When the cesium scandium telluride CsSc10Te12 (P2/m) (species: Cs, start: crystal) is calculated with r²SCAN, the mass of extractable cesium relative to the initial mass of the compound is 6.3 %.